Calculated properties

B/Gd co-doped zinc-blende AlN (8.33% B and 8.33% Gd, as fractions of cation sites), relaxed lattice parameters and positions (zero stress), one Al40B4Gd4N48 SQS, no configurational averaging | HSE06 on r2SCAN+rVV10 geometries (remark: not checked against measurements) | total energy relative to the wurtzite structure: 55.2 meV per formula unit